Simulation summary

According to MACE-MPA-0 (machine-learned potential), Sc2InGaO6 [R-3] (R-3 order with 100% unlike pairs) has a bulk modulus B_0 of 169 GPa.
At the PET-MAD-S 1.6 (machine-learned potential) level, tetragonal SrAlS2F [P4/mmm] shows a bulk modulus B_0 of 88 GPa.
At the r2SCAN+rVV10 level, cubic Co-Mo compound CoMo [Pm-3m] (remark: not the ground state; doubtful) shows a bulk modulus B_0 of 243 GPa.
At the SevenNet-l3i5 (machine-learned potential) level, monoclinic NaAgCuF4 (sodium silver copper fluoride) [Pc] shows a bulk modulus B_0 of 42 GPa.
According to PET-OMat-S (machine-learned potential), monoclinic Ti-Ni-Cu compound Ti2NiCu [P2_1/m] has a bulk modulus B_0 of 136 GPa.
According to DFT-LDA, monoclinic CdSnBr4 (cadmium tin bromide) [C2/m] has a bulk modulus B_0 of 22 GPa.
When GaN (wurtzite, P63mc) is measured, the bulk modulus is 187 GPa (high-pressure X-ray diffraction). According to GGA-PBEsol, zinc-blende gallium mononitride has a bulk modulus B_0 of 189 GPa.
At the PBE+D3(BJ) level, Nb2W2SSe7 [P3m1] shows a bulk modulus B_0 of 55 GPa.